Computed values

Ce-substituted InGaZnO4 (R3m, 11.1% of the Zn sublattice, 1.4×10²¹ cm⁻³) (layered Ga/Zn ordering, periodically repeated neutral impurities, r2SCAN lattice of the pure host crystal, spin-orbit coupling not included) was studied in TASK on r²SCAN geometries (remark: not checked against measurements), where its Ce character of the CBM equals 1.2 % and its exchange splitting of the conduction band minimum (minority minus majority spin) equals 0.015 eV.

MgZnO2 (Pmc21) with 12.5% of the Zn sites occupied by Ce (2.6×10²¹ cm⁻³) (non-SOC calculation, ordered alloy host at its undoped r2SCAN lattice constants, periodic neutral impurity array) was studied in LAK on r²SCAN geometries (remark: not checked against measurements), where its Ce character of the CBM equals 5.9 % and its exchange splitting of the conduction band minimum (minority minus majority spin) equals 0.051 eV.